Calculated properties

formula  symmetry  case  functional  height h above the ideal (unrelaxed) step edge [angstrom]  in-plane offset Δx from the unrelaxed step edge in the step-down direction [angstrom]  closest Ru-Cu contact [angstrom]
copper (Cu)  No. 225  Ru solute atom at the (111) surface, Ru_ad bound to the close-packed B-step with a triangular microfacet, one adatom per 7.6 Å step length, non-reconstructed (332) vicinal slab, 11.7 Å terraces  GGA-PBEsol  -0.17  2.05  2.41